Computed values

r²SCAN+D3(BJ)-ATM gives a neutral sulfur antisite on the tungsten site (S_W) in WVS3Se in P3m1, trigonal (24-atom supercell, referenced to the pure elements) (remark: doubtful: it includes the strain energy of another functional's geometry) a defect formation energy of 6.81 eV. r²SCAN+SOC predicts that an AuSn2Sb2(100) slab in Aea2, orthorhombic (13.1 Å thick film) has a density of electronic states g(E) within roughly 0.2 eV on either side of the Fermi level of 0.331 states/eV per atom.